Simulation summary

Task: estimate the HSE06 result for Na2O6SeZr (No. 148) ((0001)-plane biaxial strain: -2%).
Answer: calculated band gap 3.97 eV

Task: estimate the HSE06 result for O12Se4SnTi (No. 2).
Answer: calculated band gap 4.11 eV

Q: What does HSE06+D3 give for CGa4Br6O (R3m) (at 1 GPa)?
A: The calculated band gap is 3.03 eV.

Q: What does r2SCAN give for columbite-type CaNb2O6?
A: The calculated band gap is 4.20 eV.

Task: estimate the MN15 result for O8SSeTe2 (No. 8) (-0.5% uniaxial deformation along [010]).
Answer: calculated band gap 6.15 eV

Task: estimate the HSE06 result for Ni2MoS2Se4 (P3m1).
Answer: calculated band gap 0.00 eV

In the lab, unstrained B2Hf (P6/mmm) shows a band gap of 0 eV (a metal, no gap).
Q: What does r2SCAN give for AlB2-type B2Hf (+3% uniaxial deformation along [0001])?
A: The calculated band gap is 0.00 eV.

As measured, GeTe (amorphous) has an optical gap of 0.5 eV (300 K, photon energy where absorption coefficient is 100 cm-1, optical absorption).
Q: What does HSE06 give for cubic GeTe?
A: The calculated band gap is 0.39 eV.

Q: What does PBEsol give for potassium lithium lead sulfide (KLiPb2S3) (No. 8)?
A: The calculated band gap is 1.40 eV.

Q: What does HSE06 give for terbium manganese antimonide (TbMnSb2) (No. 129) ((001)-plane biaxial strain: +2.4%)?
A: The calculated band gap is 0.00 eV.

Q: What does PBEsol give for calcium rhodium cobalt phosphide (CaRhCoP2) (No. 119) (16 GPa)?
A: The calculated band gap is 0.00 eV.

Task: estimate the vdW-DF-C09 result for AsB4In3N6 (No. 160).
Answer: calculated band gap 0.00 eV

Q: What does GW (G0W0 from PBE) give for intermetallic YTaNi2Sn2 (No. 160) (remark: doubtful: the step to a band edge, which was taken from another method's bands, may not hold here)?
A: The calculated band gap is 0.73 eV.

Task: estimate the PBEsol result for VO (P4/nmm).
Answer: calculated band gap 0.00 eV

In experiments on In0.5Al0.5N (alloy, wurtzite, P63mc), the optical gap is 2.56 eV (film, sputtered on sapphire, degenerate n-type 10^20-10^21 cm-3, Burstein-Moss shifted).
Task: estimate the TPSS result for ordered In0.5Al0.5N (No. 26).
Answer: calculated band gap 1.22 eV

Q: What does HSE06@PBE give for indium aluminum sulfide (InAlS3) (No. 194) ((10-10)-plane biaxial strain: -2%)?
A: The calculated band gap is 2.22 eV.

Q: What does BEEF-vdW give for lead cadmium tin telluride (Pb2CdSnTe4) (No. 22)?
A: The calculated band gap is 0.00 eV.

Task: estimate the PBEsol result for BaLaSn2O6 (P4/mmm).
Answer: calculated band gap 0.00 eV

Q: What does HISS give for Al3GaMn4Nb4Ni4 (No. 215)?
A: The calculated band gap is 0.00 eV.

Q: What does PBEsol+D3 give for C4H9N7 (P21/m) (at 6 GPa)?
A: The calculated band gap is 4.33 eV.

Task: estimate the vdW-DF3-opt1 result for SSb4Sc6Se (No. 5).
Answer: calculated band gap 0.00 eV

Q: What does HSE06 give for intermetallic Ag2In2GaSn3 (No. 21) ((100)-plane biaxial strain: -1%) (remark: doubtful: it relaxed to a cell whose proportions differ from the given one's by over 8%)?
A: The calculated band gap is 0.00 eV.

Task: estimate the r2SCAN result for BaRuN3 (Cmcm) (on the lattice of CaRuN3).
Answer: calculated band gap 0.00 eV

Task: estimate the HSE06 result for C2CrN2Ti3 (No. 187) (at the lattice parameters of CrMo3C2N2).
Answer: calculated band gap 0.00 eV